With PBEsol+DMFT, we obtain for LiRuO3 (R-3c) a maximum dynamically screened moment of a d shell in the paramagnetic state of 0.808 Bohr magnetons and a largest equal-time local magnetic moment of any d shell of 1.851 Bohr magnetons.